DFT-r2SCAN predicts that CaYPd2Ga2 (space group P-3m1, #164) has a shear modulus of elasticity of 24.9 GPa, a modulus of elasticity in tension of 67.2 GPa, a Poisson ratio of 0.35, a density of 6.41 g/cc, a bulk modulus −V(∂P/∂V) of 65.6 GPa and a universal anisotropy index (5G_V/GR + KV/KR − 6) of 0.52.